DFT results

MIM structure with a monoclinic HfO<sub>2</sub>(010) dielectric, TiN(001) electrodes and 3.7 × 10¹⁴ cm⁻² of excess O, O atom (bonded to 1 Al at 1.84 Å and 2 Hf at 2.02 to 2.15 Å; bonded to the added Al; 4.1 Å into the monoclinic HfO2(010) from the electrode's outer plane) at Al on Hf's site (3.3 Å into the monoclinic HfO2(010) from the electrode's outer plane) in a stack | r2SCAN ΔSCF (remark: atoms' shifts narrowly missed their lab check; one small model of the interface; the oxide's binding energies are probably too high) | Fermi-level-referenced O 1s binding energy (calibrated with one measured line) 530.52 eV
TiN(100) (clean surface), Cl atom (bonded to Ti of the surface; one of 2 alike) of the adsorbed product of the step HfCl3* → HfCl2* + Cl* (earlier: HfCl4 dissociates at its bond to Cl), 0.86 nm⁻² coverage | PBEsol ΔSCF on r2SCAN+rVV10 geometries (remark: not checked against measurements; the product may have lower forms) | chemical shift of the chlorine 2p3/2 binding energy relative to chlorine bonded to hafnium in HfCl<sub>4</sub> vapour, corrected by adding the work function of the adsorbate-free surface -5.33 eV
reaction Ni(Cp)* → Ni* + (Cp)* on Si-terminated NiSi2(111) | optB88-vdW//rev-vdW-DF2 (remark: this method puts whole depositions too far uphill) | reaction energy at infinite separation of the adsorbed species 0.23 eV
N dangling bond (backed by two Si) near the interface of Si<sub>2</sub>N<sub>2</sub>O on Si(001), 4.6 Å into the amorphous Si2N2O from interface 1, total charge 0, reaction: N-H + H′2 → N-H′ + HH′ | r2SCAN (remark: one path at one site in one model; more than one step, with one saddle converged; not checked against measurements) | saddle-point energy measured from the neutral passivated site and a gas-phase H<sub>2</sub> molecule at infinite separation 2.11 eV
diamond cubic Si in Fd-3m, P on Si's site | r2SCAN with HSE06 band edges (remark: a further charge may be stable; this method missed its lab check) | max. stable charge state q 1 e | minimum stable charge state 0.00 e
bare Ir(111) slab, C atom (in C14H17Ru; bonded to H, 2 C and Ru; one of 7 alike) of the adsorbed product of the step Ru(EtCp)2 → C14H17Ru* + H* (Ru(EtCp)2 dissociates at a C-H bond of an ethyl's CH3), 0.98 nm⁻² coverage | PBEsol ΔSCF on r2SCAN+rVV10 geometries (remark: its lab check passed, but had no case like this; the product may have lower forms; a charge-transfer final state, so the main line may lie higher) | C 1s XPS peak position on a Fermi-referenced binding-energy scale calibrated with one measured line 284.76 eV
body-centered cubic niobium, Co on a lattice site | PBEsol (remark: this method makes the host too soft in shear; this method missed its lab check) | dE_f/dε for biaxial strain in the (110) plane, tension positive 45 meV/% | strain derivative of the defect formation energy under uniaxial tension along [100] 28 meV/%
bixbyite indium oxide, N–N defect pair (N<sub>O</sub>–N<sub>O</sub>), charge +1, spin 1/2, about C2 symmetry, nucleus: In with 5 O at 2.17 to 2.20 Å and 1 N at 2.28 Å, 2.28 Å from the atom with the most spin, mean of 2 alike | HSE06 (remark: rough, as it's sensitive to the k-mesh; the isotropic part lacks core polarization) | principal ¹¹⁵In hyperfine coupling constant of smallest magnitude -25.5 MHz | A(¹¹⁵In) principal value (second largest in magnitude) -38.9 MHz | largest-magnitude principal value of the ¹¹⁵In hyperfine tensor -40.7 MHz
ruthenium (Ru) in P6<sub>3</sub>/mmc, self-supporting film (orientation (0001), thickness 0.64 nm), 3-atomic-layer slab, ordered O adsorption on the top side at 7.9 × 10¹⁴ atoms/cm², conduction along [11-20] at 300 K, site-projected within atomic spheres | r2SCAN | ballistic conductance fraction on the O adatoms 1.9 % | relative contribution of atomic layer 1 from the top to the ballistic conductance 32.9 % | relative contribution of atomic layer 2 from the top to the ballistic conductance 28.8 % | relative contribution of atomic layer 3 from the top to the ballistic conductance 36.4 %
the gas-phase reaction InBr3(AsH3) → InBr3 + AsH3 | PBE0-D3(BJ) (remark: this method missed its lab check) | bond dissociation enthalpy (BDE) at 298 K 53.3 kJ/mol | molar reaction entropy Δ_rS_m at 298 K and 1 bar 134 J/(mol K)
CH<sub>3</sub>CO(ads) on CoSi<sub>2</sub>(111) with Si termination | r2SCAN+rVV10//rev-vdW-DF2 (remark: the same calculation in rev-vdW-DF2 missed its lab check) | formation energy taking CH<sub>4</sub>(g), H<sub>2</sub>O(g) and H<sub>2</sub>(g) as reference states 1.72 eV
BuPO3H2 adsorbed on bare Co(0001), coverage 0.68 per nm², intact | vdW-DF2 | shortest O(adsorbate)-Co(surface) bond length 2.29 Å